Q: What does HSE06 on r2SCAN geometries give for an O atom (bonded to 4 In at 2.09 to 2.32 Å) in amorphous In-Ga-Zn-O (In:Ga:Zn = 10:1:1) (defect-free, melt-quenched sample 2) (remark: such values missed their lab check; a learned potential made the glass)?
A: The ¹⁷O NMR quadrupolar coupling parameter C_Q is 3.60 MHz.

Q: What does r2SCAN-D4/SMD//B3LYP-D4 give for Si nitride Si-N scission by H$_{3}$PO$_{4}$ (Si(NHSiH$_{3}$)$_{2}$(NH$_{2}$)-NHSiH$_{3}$ cluster, aqueous phase) (3 additional explicit H₂O, etchant at 1 mol L⁻¹, associative reaction path) (remark: this method missed its lab check)?
A: The G(reactant complex) − G(separated reactants) at 25 °C is -17.8 kJ/mol, the G$_{rel}$ of the 1st TS (forming Si–O bond, 25 °C, zero at separated reactants) is 17.2 kJ/mol, the relative free energy ΔG of the adduct IM1 at 25 °C (separated reactants taken as zero) is -25.7 kJ/mol, the ΔG‡(TS2, H transfer) measured from the separated reactants at 25 °C is -30.2 kJ/mol, the Gibbs free energy of the second intermediate (adduct) relative to the separated reactants at 25 °C is -24.0 kJ/mol and the G$_{rel}$ of the 3rd TS (Si-N bond-breaking step, T = 25 °C, zero at isolated reactants) is -9.9 kJ/mol.

Task: estimate the RPBE ΔSCF on r2SCAN+rVV10 geometries result for an N atom (bonded to 2 C and Ti) of intact adsorbed Ti(NMe2)4 on bare Ir(111) (coverage 0.98 per nm²) (remark: not checked against measurements; the hole is probably overscreened in this small cell; a charge-transfer final state, so the main line may lie higher).
Answer: N 1s core-electron binding energy shift (ΔCEBE) referenced to N attached to 2 C and one Ti in gaseous Ti(N(CH3)2)4 after addition of the work function of the surface without adsorbates 0.29 eV

Q: What does ωB97M-V//ωB97X-D3(BJ) give for the abstraction MoO$_{2}$I$_{2}$(g) + H(g) → MoO$_{2}$I(g) + HI(g) (remark: this method missed its lab check on activation energies; the saddle lies below the separated products; part of the path wasn't followed, so the barrier may be higher; a far lower saddle may exist)?
A: The transition-state enthalpy at 298 K (relative to the separated reactants, doublet path) is -64.7 kJ/mol.

Task: estimate the PBEsol result for polar orthorhombic (Pca21) Hf0.5Zr0.5O2 with Ce on 12.5% of the cation sites ((111) film at 0% biaxial strain, one quasi-random Hf14Zr14Ce4O64 cell, single domain, axis 1 the long one and 3 along the polarization as counted from fluorite) (remark: not checked against measurements).
Answer: piezoelectric constant e$_{33}$ -1.44 C m⁻², piezoelectric constant e$_{31}$ -1.32 C m⁻², piezoelectric constant e$_{32}$ -1.40 C m⁻², piezoelectric constant e$_{15}$ -0.14 C m⁻² and piezoelectric constant e$_{24}$ 0.73 C m⁻²

Task: estimate the rev-vdW-DF2 result for Ti(HCl)(NH$_{2}$)Cl(ads) on TiN(100) with N/Ti termination.
Answer: Ti–N bond length in the adsorbate 2.03 Å and max. N-H bond length (adsorbate) 1.03 Å

Task: estimate the r2SCAN result for tetragonal (P42/nmc) ZrO2 with Gd on 6.25% of the cation sites and F on 3.12% of the anion sites (stress-free, one quasi-random Zr30Gd2O62F2 cell) (remark: the same calculation in r2SCAN+rVV10 missed its lab check).
Answer: mean static k value at fixed strain 52.9, lowest principal low-frequency permittivity at constant strain, electronic plus ionic 19.2, intermediate principal low-frequency dielectric constant at constant strain, ionic plus electronic 66.6 and highest principal static k value at fixed strain 72.8

Q: What does r2SCAN+rVV10 on rev-vdW-DF2 geometries give for an ordered monolayer of the phosphonic acid C6H2F5O3P (R-PO(OH)2 → RPO3H* + H*, R = pentafluorophenyl, H* on a surface anion) on clean Cu$_{2}$O(111) surface (coverage 3.23 molecules nm⁻², 2 per surface cell) (remark: not checked against measurements; a non-stoichiometric surface may be more stable; includes a rearrangement of the surface)?
A: The energy change per molecule on reaction of the gas with the uncoated surface (negative if energy is released) is -2.95 eV.

Task: estimate the dielectric-dependent range-separated hybrid r2SCAN result for an adatom of H on free-standing monolayer antimonene (buckled honeycomb).
Answer: stable charge state at midgap Fermi level 0.00 e, highest accessible stable charge state q 1 e and most negative stable charge state -1 e

Q: What does transition-state theory on HSE06-D3(BJ)//r2SCAN+rVV10 with a CCSD(T) cluster correction give for the reaction O-H* + SiH3(NMe2) → O-SiH3* + HNMe2 (first ligand exchange) on hydroxylated α-cristobalite SiO$_{2}$(101) (single silanols, 4.9 OH/nm²) (simulation cell of area 1.63 nm²) (remark: r2SCAN+rVV10 missed its lab check on barriers)?
A: The log10(k/s⁻¹) from the adsorbed state at 300 °C is 7.8 and the log10(k/s⁻¹) from the adsorbed state at 400 °C is 8.3.

Q: What does r2SCAN give for a Ga atom (bonded to 4 O; 3.94 Å from the defect) at an O vacancy holding one H (charge +1; as H on metal; the missing O was bonded to 2 In and 2 Zn; nearest metals In at 2.0 Å, Zn at 2.2 Å, In at 2.3 Å, Zn at 2.6 Å and In at 3.4 Å) in amorphous In-Ga-Zn oxide (In:Ga:Zn = 4:2:3) (remark: not checked against measurements; a learned potential made the glass; without the cell's charged background, about 0.2 eV higher per unit of positive charge; with the core hole its sign may differ)?
A: The Ga 1s binding energy shift without final-state effects, relative to the Ga average in the defect-free film is -0.12 eV and the initial-state chemical shift of the Ga 1s XPS binding energy from the same atom's defect-free value is -0.02 eV.

Task: estimate the ωB97M-V with measured sublimation enthalpies result for the reaction Rh(acac)(CO)2(g) → Rh(s) + 3/2 C2H2(g) + 4 CO(g) + 2 H2(g) (acac: acetylacetonate) (remark: this method missed its lab check).
Answer: enthalpy of reaction at 298 K 5.53 eV

Q: What does ωB97M-V//ωB97X-D3(BJ) give for the fragmentation of gas-phase Mo(CO)(PH$_{3}$)⁺ to PH$_{3}$⁺ and neutral Mo(CO) (remark: not checked against measurements)?
A: The fragmentation energy at 0 K is 5.26 eV.

Task: estimate the PBE0-D3(BJ)/SMD//B3LYP-D4 result for the aqueous cleavage of the Ge-Sn bond of Ge(OH)3-SnH3 (a cluster model of GeSn) by HF2⁻ (3 further explicit waters, etchant at 1 mol/L, associative path) (remark: this method missed its lab check).
Answer: G(reactant complex) − G(separated reactants) at 25 °C 17.4 kJ/mol, G$_{rel}$ of the 1st TS (forming Ge–F bond, 25 °C, zero at separated reactants) 43.7 kJ/mol, relative free energy ΔG of the adduct IM1 at 25 °C (separated reactants taken as zero) 39.1 kJ/mol, free energy of the second transition state (Ge–Sn bond breaking) relative to the isolated reactants at 25 °C 104.5 kJ/mol, Gibbs free energy of the second intermediate (bond cleaved, new group on the central atom) relative to the separated reactants at 25 °C 90.8 kJ/mol and TS3 free energy relative to the reactants at infinite separation (Ge-F bond-forming step with H transfer, T = 25 °C) 110.4 kJ/mol

Q: What does HSE06 give for a Cu dopant on a Ti site in anatase O$_{2}$Ti (I4$_{1}$/amd) (charge +2, spin 5/2, about Cs symmetry, nucleus: Cu with 6 O at 1.93 to 2.01 Å, part of the defect and with the most spin) (remark: not checked against measurements; a lower, rearranged state exists)?
A: The e²Qq/h for ⁶³Cu is -11.0 MHz and the nuclear quadrupole coupling asymmetry η is 0.09.

Task: estimate the ωB97M-V/SMD//B3LYP-D4 result for the aqueous cleavage of the B-O bond of B(OH)2-OPO(OH)2 (a cluster model of borophosphosilicate glass) by water (helped by H3PO4) (3 additional explicit H₂O, etchant at 1 mol L⁻¹, associative reaction path) (remark: this method missed its lab check; the change with temperature is unreliable).
Answer: overall free-energy barrier ΔG‡ (80 °C, largest climb from the reactants or any earlier minimum) 34.9 kJ/mol, base-10 logarithm of the per-bond Eyring rate in s⁻¹ at 80 °C and an etchant concentration of 1 mol L⁻¹ 7.7, overall free-energy barrier ΔG‡ (160 °C, largest climb from the reactants or any earlier minimum) 54.0 kJ/mol and base-10 logarithm of the per-bond Eyring rate in s⁻¹ at 160 °C and an etchant concentration of 1 mol L⁻¹ 6.4